* Cu<sub>4</sub>Zn<sub>2</sub>Sn<sub>2</sub>SeS<sub>3</sub>Te<sub>4</sub> in Cm: DFT-PBEsol enthalpy of mixing ΔH<sub>mix</sub> from the Fmm2 end members Cu<sub>2</sub>ZnSnSe<sub>2</sub>Te<sub>2</sub> and Cu<sub>2</sub>ZnSnS<sub>2</sub>Te<sub>2</sub> 0.059 meV atom⁻¹
* Cu<sub>2</sub>ZnSnSeSTe<sub>2</sub> in Cm: DFT-PBEsol enthalpy of mixing ΔH<sub>mix</sub> from the Fmm2 end members Cu<sub>2</sub>ZnSnSe<sub>2</sub>Te<sub>2</sub> and Cu<sub>2</sub>ZnSnS<sub>2</sub>Te<sub>2</sub> -1.886 meV atom⁻¹